Formula & Symmetry & Case & Functional & Remark & Mean atomic volume [Å^3/atom] \\
\hline
Cd$_{5}$HgSTe$_{5}$ & #25 & - & PBEsol & - & 33 \\
BeHg3SeTe3 & Amm2 & - & PET-OMat-S (machine-learned potential) & - & 31 \\
scheelite-type CaSeO$_{4}$ & - & - & PET-MAD-S 1.6 (machine-learned potential) & - & 12 \\
Ba$_{9}$Ge$_{4}$O & #87 & [001] axis strained uniaxially by +1.5% & r²SCAN & - & 36 \\
PdNi4 & C2/m & - & r²SCAN & - & 12 \\
Y2Ga3 & Cmcm & - & PET-OMat-S (machine-learned potential) & - & 22 \\
Nb$_{3}$VPt$_{8}$ & #71 & - & SevenNet-l3i5 (machine-learned potential) & - & 16 \\
ZrS$_{3}$ & #63 & - & GFN1-xTB (tight binding) & doubtful: it relaxed to a cell whose proportions differ from the given one's by over 8% & 19 \\